[PBE] AlCu (No. 166), neutral V_Al defect, 32-atom host supercell: N(E) within ~0.4 eV of E_F = 0.353 states/eV per atom
[PBE] CaCo2As2 (No. 139), neutral V_Ca defect, 25-atom host supercell: N(E) within ~0.4 eV of E_F = 0.666 states/eV per atom, spin polarization P close to the Fermi level = 11.20 %, net magnetic moment of the simulation cell (spin only) = 6.007 μ_B, highest spin magnetic moment among all atomic sites = 0.601 μ_B
[PBEsol+U] TiNbO4 (No. 22) (remark: doubtful): N(E) within ~0.4 eV of E_F = 0.238 states/eV per atom, spin polarization P close to the Fermi level = 61.36 %
[PBEsol] A15 Nb3Ga (Pm-3n), Sb substituting for Ga, 1 in 8: N(E) within ~0.4 eV of E_F = 1.200 states/eV per atom
[RPBE] Ta6HgSn (No. 200) (remark: doubtful): N(E) within ~0.4 eV of E_F = 1.187 states/eV per atom
[LDA] AlB2-type NbB2 (P6/mmm), under +1.2% of biaxial strain in the (0001) plane: N(E) within ~0.4 eV of E_F = 0.328 states/eV per atom
[PBEsol] Sn3Ge5 (Cm): N(E) within ~0.4 eV of E_F = 0.179 states/eV per atom
[r2SCAN] filled skutterudite LaRu4P12: N(E) within ~0.4 eV of E_F = 0.217 states/eV per atom
[PBE] Ti3IrSi4 (No. 26), neutral V_Si defect (site 1 of 4), 32-atom host supercell: N(E) within ~0.4 eV of E_F = 0.595 states/eV per atom
[r2SCAN] TiNb2MoN4 (No. 156), neutral Mo_Nb defect (site 2 of 2), 32-atom host supercell: N(E) within ~0.4 eV of E_F = 0.379 states/eV per atom
[PBEsol] Ba2PdO3 (No. 71), P_O defect (next to 1 Pd), 1/15 substitution: N(E) within ~0.4 eV of E_F = 0.320 states/eV per atom
[PBEsol] Li9Al4 (No. 2): N(E) within ~0.4 eV of E_F = 0.258 states/eV per atom
[PBE] Ta2NbGe6 (C222): N(E) within ~0.4 eV of E_F = 0.347 states/eV per atom
[PBEsol] La5Pb3 (No. 193), K_La defect (8-fold site), 1/20 substitution: N(E) within ~0.4 eV of E_F = 0.999 states/eV per atom
[PBEsol] PdAu (No. 166), neutral V_Au defect, 32-atom supercell under -0.5% (0001) biaxial strain ({111} of the parent cubic lattice) (remark: doubtful): N(E) within ~0.4 eV of E_F = 0.711 states/eV per atom
[PBE] ordered Be4CuMg0.5Cd0.5 (No. 115), Ni_Cu defect, 1/8 substitution: N(E) within ~0.4 eV of E_F = 0.156 states/eV per atom
[PBEsol] A15 Ta3Au (No. 223), Zn_Au defect, dopant: Zn, 12.5%: N(E) within ~0.4 eV of E_F = 1.028 states/eV per atom
[PBEsol] Remeika phase La3Co4Sn13, In_Sn defect (12-fold site), 1/26 substitution (remark: doubtful): N(E) within ~0.4 eV of E_F = 0.408 states/eV per atom
[r2SCAN] ordered Hf0.25Zr0.5Ti0.25Si (No. 6), Nb_Zr defect (site 4 of 4), dopant: Nb, 25%: N(E) within ~0.4 eV of E_F = 0.335 states/eV per atom
[PBE] Ti4BNS2 (P-3m1), O substituting for N, 1 in 4: N(E) within ~0.4 eV of E_F = 0.313 states/eV per atom
[PBEsol] Nb4C3 (No. 69): N(E) within ~0.4 eV of E_F = 0.427 states/eV per atom
[revPBE] TiW2HfSi4 (Pmm2): N(E) within ~0.4 eV of E_F = 0.474 states/eV per atom
[PBE] Hf2ZrTaO8 (No. 38), neutral Ta_i defect, 24-atom host supercell (remark: doubtful): N(E) within ~0.4 eV of E_F = 0.273 states/eV per atom
[PBE] lanthanum monotelluride (No. 139): N(E) within ~0.4 eV of E_F = 0.722 states/eV per atom